{"formula": "Ba2Co3P3", "sg": "Immm, No. 71", "case": "constrained to the Ba2Pd3P3 lattice", "xc": "PBEsol+DMFT", "largest persistent d-electron local moment in the paramagnet [μB]": 1.298, "largest instantaneous d-shell magnetic moment [μB]": 1.685, "ratio of the quasiparticle effective mass to the band mass": 3.117}
{"formula": "FeNiPt6", "sg": "I4/mmm, No. 139", "xc": "PBEsol+DMFT", "largest persistent d-electron local moment in the paramagnet [μB]": 2.925, "largest instantaneous d-shell magnetic moment [μB]": 3.078}
{"formula": "Co6AgRu2Al6", "sg": "Fmmm", "xc": "PBEsol+DMFT", "largest persistent d-electron local moment in the paramagnet [μB]": 0.719, "largest instantaneous d-shell magnetic moment [μB]": 1.515, "ratio of the quasiparticle effective mass to the band mass": 2.447}
{"formula": "Co2MnZn", "sg": "R-3m, No. 166", "xc": "PBEsol+DMFT", "remark": "not the ground state", "largest persistent d-electron local moment in the paramagnet [μB]": 3.177, "largest instantaneous d-shell magnetic moment [μB]": 3.413}
{"formula": "CdFeZn5", "sg": "Ama2, No. 40", "xc": "PBEsol+DMFT", "largest persistent d-electron local moment in the paramagnet [μB]": 0.749, "largest instantaneous d-shell magnetic moment [μB]": 1.796, "ratio of the quasiparticle effective mass to the band mass": 1.718}
{"formula": "CuPdZr2", "sg": "P4/mmm, No. 123", "xc": "PBEsol+DMFT", "largest persistent d-electron local moment in the paramagnet [μB]": 0.023, "largest instantaneous d-shell magnetic moment [μB]": 0.815, "ratio of the quasiparticle effective mass to the band mass": 1.005}
{"formula": "Co6P4Zr", "sg": "P-6m2, No. 187", "case": "(10-10) in-plane biaxial strain of +2.4%, no out-of-plane cell relaxation", "xc": "PBEsol+DMFT", "largest persistent d-electron local moment in the paramagnet [μB]": 0.208, "largest instantaneous d-shell magnetic moment [μB]": 1.400, "ratio of the quasiparticle effective mass to the band mass": 1.425}
{"formula": "NbPb2TaY2", "sg": "P-4m2, No. 115", "xc": "PBEsol+DMFT", "largest persistent d-electron local moment in the paramagnet [μB]": 0.119, "largest instantaneous d-shell magnetic moment [μB]": 1.733, "ratio of the quasiparticle effective mass to the band mass": 1.024}